First-principles data

C-on-O substitutional defect near the amorphous HfO2/amorphous InGaZn4O7 heterointerface, 3.7 Å into the a-InGaZn4O7 from interface 1 | TASK (remark: one site in one model; a metastable level in HSE06; the glass itself may hold the carrier; a nearby site is lower; a lower state of another sort isn't counted; includes a wider rearrangement of the stack; the same calculation in HSE06 missed its lab check) | E_t − E_v (+6/+5), a-InGaZn4O7 1.58 eV
N-on-O substitutional defect near the amorphous Al2O3/amorphous InGaZn4O7 heterointerface, site with 1 Ga, 1 In and 2 Zn neighbors in amorphous InGaZn4O7, 6.4 Å away from interface 1 | DFT (r2SCAN) (remark: one site in one model; a metastable level in HSE06; the glass itself may hold the carrier; includes a wider rearrangement of the stack; the same calculation in HSE06 missed its lab check) | E_t − E_v (+2/-1), a-InGaZn4O7 0.55 eV | E_t − E_v (+1/0), a-InGaZn4O7 0.82 eV